First-principles data

Crystal & Case & Theory & Remark & Result \\
\hline
polar Pca2₁ phase of HfO₂ with 6.25 cat.% Ti & (111) film at +1% biaxial strain, one quasi-random Hf30Ti2O64 cell, single domain, axis 1 the long one and 3 along the polarization as counted from fluorite & r2SCAN & not checked against measurements & stress-form piezoelectric constant (e33) -1.76 C/m²; stress-form piezoelectric constant (e31) -3.41 C/m²; stress-form piezoelectric constant (e32) -2.09 C/m²; stress-form piezoelectric constant (e15) -0.63 C/m²; stress-form piezoelectric constant (e24) 0.52 C/m² \\
Gd–Sc co-doped polar o-phase Hf₀.₅Zr₀.₅O₂ (Pca2_1) with Gd on 6.25% and Sc on 6.25% of cation sites, compensated by vacancies on 3.12% of O sites & stress-free, one quasi-random Hf14Zr14Gd2Sc2O62 cell, single domain, axis 1 the long one and 3 along the polarization as counted from fluorite & HSE06 & not checked against measurements; the polar phase is strongly distorted; functionals disagree widely & stress-form piezoelectric constant (e33) -0.10 C/m² \\
polar orthorhombic (Pca21) ZrO₂ with Ba on 6.25% of the cation sites and compensating vacancies on 3.12% of the O sites & (111) film at +2% biaxial strain, one quasi-random Zr30Ba2O62 cell, single domain, axis 1 the long one and 3 along the polarization as counted from fluorite & LDA & not checked against measurements; the polar phase is strongly distorted & stress-form piezoelectric constant (e33) -1.77 C/m²; stress-form piezoelectric constant (e31) -0.77 C/m²; stress-form piezoelectric constant (e32) -1.73 C/m²; stress-form piezoelectric constant (e15) -0.09 C/m²; stress-form piezoelectric constant (e24) 0.40 C/m² \\
wurtzite GaN with Sc on 16.7% of the cation sites & (0001) film at 0% biaxial strain, one quasi-random Ga40Sc8N48 cell, single domain & PBEsol & not checked against measurements & stress-form piezoelectric constant (e33) 1.16 C/m²; stress-form piezoelectric constant (e31) -0.48 C/m²; stress-form piezoelectric constant (e15) -0.28 C/m²; effective piezoelectric stress coefficient e31,f of a clamped film -0.92 C/m² \\